Task: estimate the r²SCAN+D3(BJ) result for a nanosheet of zirconium vanadium selenide (Zr2VSe6) (space group #148) (2 layers) (remark: doubtful: the run may have ended in a false, metastable or unconverged electronic or spin state).
Answer: cleavage energy 0.4 J/m²